Computed values

monoclinic Ti$_2$Au$_6$In in C2/m, #12 was studied in r2SCAN meta-GGA, where its permittivity at 633 nm (ε1) equals 4.1 and its permittivity at 633 nm (ε2) equals 24.
Within r2SCAN meta-GGA, cubic WCr$_4$Ru in F-43m, #216 is found to have a permittivity at 633 nm (ε1) of -11 and a permittivity at 633 nm (ε2) of 43.
Within r2SCAN meta-GGA, tetragonal Sr$_2$YPd$_4$Sn$_3$ in P-4m2, #115 is found to have a permittivity at 633 nm (ε1) of -5.5 and a permittivity at 633 nm (ε2) of 9.8.
Within r2SCAN meta-GGA, CaNbN2 in R-3m, no. 166 is found to have a permittivity at 633 nm (ε1) of 5.1 and a permittivity at 633 nm (ε2) of 2.6.